Q: What does MS1 give for the (100) surface of BaMg2AuZn (I4mm) (9.0 Å film)?
A: The near-Fermi-level density of states (DOS, window half-width ≈ 0.2 eV) is 0.585 states/eV per atom.

Q: What does PET-OMat-S (machine-learned potential) give for the (111) face of cubic uranium dinitride (Fm-3m, No. 225) (9.0 Å thick)?
A: The surface formation energy is 0.98 J m⁻².

Q: What does r2SCAN give for orthorhombic Mg2In5Bi (Pbam, No. 55)?
A: The near-Fermi-level density of states (DOS, window half-width ≈ 0.4 eV) is 0.408 states/eV per atom.

Q: What does DD-RSH-CAM give for substitutional vanadium on the hafnium site in monoclinic hafnium trisulfide (P21/m, No. 11) (1 out of 8)?
A: The calculated largest spacing between adjacent energy levels near the Fermi level is 2.221 eV, the calculated HOMO-LUMO energy gap ΔE_HL is 2.221 eV, the net spin magnetisation per cell is 1 μB and the largest atomic spin magnetic moment is 1.616 μB.
Experiment gives undoped HfS3 (ZrSe3 type, P21/m) an optical gap of 1.95 eV (diffuse reflectance spectroscopy).

Q: What does r2SCAN+D3(BJ) give for a 2D form of monoclinic AsP (P21/m, No. 11) (N = 3 layers)?
A: The ionization potential is 5.16 eV.

Q: What does HSE06 give for the (110) face of tetragonal ZrTi2C3 (I4/mmm, No. 139) (8.9 Å thick)?
A: The work function φ is 4.22 eV.

Task: estimate the HSE06 result for substitutional tin on the hafnium site (SnHf) (site 3 of 5) in monoclinic Hf4InN (P2/m, No. 10) (with 6.25% tin) (remark: doubtful: the average over energy may be far from the value at the Fermi level itself, and can even change the other way).
Answer: near-Fermi-level density of states (DOS, window half-width ≈ 0.4 eV) 0.426 states/eV per atom

Task: estimate the r2SCAN result for a neutral rhodium vacancy (VRh) in orthorhombic TiRh2Al8 (Immm, No. 71) (relative to the pure elements, supercell of 33 atoms).
Answer: defect formation energy 3.75 eV

Q: What does mBEEF give for substitutional oxygen on the nitrogen site (ON) (next to 4 Hf, 1 Mo and 1 Ti) in orthorhombic Hf2TiMoN2 (Amm2, No. 38) (1 out of 8) (remark: doubtful: it includes the strain energy of another functional's geometry)?
A: The ΔE_sub is -1.15 eV.

Task: estimate the PBEsol result for a (001) film of KMnO4 (about 11 Å thick, with S for the outermost O).
Answer: ionization potential 6.27 eV

Task: estimate the HSE06 result for monoclinic ordered In0.125Ga0.875P0.75As0.25 (Cm, No. 8).
Answer: cell length a 25.85 Å, unit cell dimension b 3.940 Å, lattice parameter c 6.828 Å and β angle of the conventional unit cell 95.08 degrees

Task: estimate the HSE06 result for the (010) face of orthorhombic Y2FeNiGe4 (Amm2, No. 38) (8.2 Å thick).
Answer: near-Fermi-level density of states (DOS, window half-width ≈ 0.2 eV) 0.349 states/eV per atom

Task: estimate the PBEsol result for monoclinic AgPb2ClBr4 (C2/m, No. 12).
Answer: polycrystalline transverse sound velocity 1.395 km s⁻¹ and Debye temperature (elastic) 155.5 K

Task: estimate the PET-OMat-S (machine-learned potential) result for Ru2CoNi (P-6m2).
Answer: modulus of rigidity (Hill average) 114.2 GPa, E_Hill 294.5 GPa, C11 394.4 GPa, C12 157.6 GPa, C13 143.5 GPa and C33 421.3 GPa

Q: What does SCAN+rVV10 give for a neutral Ni interstitial in Zr2TiPd2Ni2As4 (P1) (33-atom cell, from the pure elements) (remark: doubtful: it includes the strain energy of another functional's geometry)?
A: The defect formation energy is 0.14 eV.

Task: estimate the r2SCAN+D3(BJ)-ATM result for a neutral arsenic vacancy (VAs) (next to 3 Pd and 6 Y) in trigonal YPdAs (P31m, No. 157) (relative to the pure elements, supercell of 27 atoms).
Answer: defect formation energy 4.56 eV